Simulation summary

| crystal | space group | system | theory | DOS within ~0.2 eV of EF [states/eV per atom] |
|---|---|---|---|---|
| monoclinic Ag2Cu3Al5 | Cm, #8 | -2.4% biaxial strain in the (100) plane | LDA | 0.226 |